Computed values

| formula | space group | system | theory | remark | result |
|---|---|---|---|---|---|
| orthorhombic BiGaInAs | Pmm2, orthorhombic | 1:1 superlattice | WC | - | density of states within about 0.4 eV of the Fermi level 0.136 states/eV per atom |
| tetragonal TiTa | P4/nmm, tetragonal | 2:2 superlattice | MS-B86bl | - | density of states within about 0.4 eV of the Fermi level 1.630 states/eV per atom |
| Ti2CdAu | P4mm | 1 + 1 superlattice | r²SCAN+rVV10 | doubtful: the average over energy may be far from the value at the Fermi level itself, and can even change the other way | density of states within about 0.4 eV of the Fermi level 0.735 states/eV per atom |
| Ca2Cu2BiSb | P-4m2 | 1 + 1 superlattice | DFT (LDA) | - | density of states within about 0.4 eV of the Fermi level 0.084 states/eV per atom |
| rhombohedral PtIr$_{3}$Eu$_{2}$ | R$\bar{3}$m, rhombohedral | - | DFT (PBEsol) | - | density of states within about 0.4 eV of the Fermi level 2.498 states/eV per atom; spin polarisation near the Fermi level 77.77 %; largest spin moment on one atom 6.420 μB |
| orthorhombic InPdNb$_{4}$ | Cmmm, orthorhombic | - | BEEF-vdW | - | density of states within about 0.4 eV of the Fermi level 0.761 states/eV per atom |
| orthorhombic GaAlIn2Ti2Hf2 | Pmm2 | m/n superlattice, m = 2, n = 2 | MVS | - | density of states within about 0.4 eV of the Fermi level 0.670 states/eV per atom |
| AuCu2S2 | I4/mmm | - | DFT (r2SCAN) | - | density of states within about 0.4 eV of the Fermi level 0.202 states/eV per atom |